Computed values

compound	space group	method	remark	vt (polycrystal) [km s⁻¹]	Debye temperature derived from elastic moduli [K]
monoclinic NbTaZn4N6	Cm, no. 8	PET-OMat-S (machine-learned potential)	-	2.800	397.5
orthorhombic AuLiS	Cmcm, no. 63	vdW-DF3-opt2	-	1.102	136.9
tetragonal In2Mg2Br5Cl	I4/mmm, no. 139	DFT (PBEsol)	-	1.986	217.6
triclinic InScCu2S3Te	P1, no. 1	DFT (PBEsol)	-	2.029	243.4
orthorhombic Pt5PdAg2	Amm2, no. 38	EAM (force field)	-	1.805	245.2
NiPt5Fe2	I4/mmm	EAM (force field)	-	1.955	276.6
tetragonal InCd2KSe4	I-42m, no. 121	DFT (PBEsol)	doubtful: it relaxed to a cell whose proportions differ from the given one's by over 8%	1.145	123.4
triclinic Mg6SO3Se2	P1, no. 1	SevenNet-l3i5 (machine-learned potential)	-	2.824	360.9
monoclinic TlSc2O4F	C2/m, no. 12	r2SCAN meta-GGA	-	2.579	383.9
orthorhombic In2Mg2I3BrCl2	Fmmm, no. 69	DFT (PBEsol)	-	1.879	199.1
tetragonal Bi2Fe	I4/mcm, no. 140	DFT (PBEsol)	-	1.496	178.2
K3HF2	Immm	DFT (PBEsol)	-	2.659	326.3
ScNbO4	C2/m	DFT (PBEsol)	-	3.542	497.3
Be2Zn3CdTe6	P1	SevenNet-0 (machine-learned potential)	-	1.663	183.3
triclinic Ra4Ba2As3I3	P-1, no. 2	DFT (PBEsol)	-	1.517	143.9
Cs3Ga3Sb2AsH3	R3	PET-MAD-S 1.6 (machine-learned potential)	-	1.886	208.4
tetragonal B4PAsSb2	I-42m, no. 121	DFT (PBEsol)	-	4.457	591.5
monoclinic Cd6S2Te3Se	Cm, no. 8	DFT (PBEsol)	-	1.626	175.7
Ba2GaTe4	P21/m	DFT (PBEsol)	-	1.576	159.6
monoclinic ZnMgSe2	Cm, no. 8	HISS	-	2.359	271.3
orthorhombic Sc2OS2	Cmc21, no. 36	rVV10	-	3.595	468.4
HgZnS2	Cm	DFT (PBEsol)	-	1.948	232.5
tetragonal AgZnY6	I4/mmm, no. 139	MACE-MPA-0 (machine-learned potential)	-	2.111	229.8
monoclinic ZnCd3Mg2O6	C2, no. 5	DFT (PBEsol)	-	2.188	287.0